Simulation summary

r²SCAN+rVV10 run on cubic zinc-blende Al0.83Sc0.17N with 8.33% of the cations substituted by Ga, fully relaxed, single Al36Sc8Ga4N48 SQS finished: effective coordination number of Al = 4.0, average bond length of Al = 1.901 angstrom, effective coordination number of Sc = 4.0, average bond length of Sc = 2.061 angstrom, effective coordination number of Ga = 4.0, average bond length of Ga = 1.956 angstrom
rev-vdW-DF2 run on dimerized 2×1 (100) surface of Si0.5Ge0.5 with one hydrogen atom chemisorbed on each dimer atom, band of the symmetric Mo-O stretch of O bonded to Mo (one mode per cell) at the reacting site after the step Si-H* + MoO2Cl2 → Si-MoO2Cl* + HCl, cell covering 1.2 square nanometres (remark: one random arrangement of the alloy; the product may have lower forms) finished: harmonic vibrational wavenumber ν̃ = 974 cm-1
HSE06//r²SCAN+rVV10 run on HBr-treated amorphous InGaZnO4 (bare before treatment, 12.0 HBr/nm² adsorbed), simulation cell with a 1.16 nm² cross-section parallel to the surface (remark: a rebuilt layer, which a real surface needn't reach; one patch of a glass that a learned potential made) finished: valence-band maximum (VBM) of the upper half-slab on the absolute vacuum scale = -7.88 eV, conduction band minimum of the slab's upper half relative to vacuum = -4.76 eV
GGA-PBEsol run on cubic silicon (Si) (No. 227), under [211] uniaxial tensile stress finished: true axial stress σt under 1% tensile strain = 1.56 GPa, true axial stress σt under 2.5% tensile strain = 3.88 GPa, true axial stress σt under 5% tensile strain = 7.54 GPa, true axial stress σt under 7.5% tensile strain = 11.0 GPa, true axial stress σt under 10% tensile strain = 13.9 GPa, true axial stress σt under 12.5% tensile strain = 16.5 GPa